DFT results

a free-standing (111) film of 6 cation layers cut from polar orthorhombic (Pca21) ZrO2 (polar axis c, with 1 × (OH⁻ added on the positive face and H⁺ added on the negative face), doped with 1 Ge for Zr per 46 Å² cell, dopants in the outermost cation layer at the polarization's positive face) was studied in r2SCAN on r2SCAN+rVV10 geometries (remark: not checked against measurements), where its dopant solution energy (source: rutile GeO2, sink: monoclinic ZrO2) equals 0.492 eV per Ge.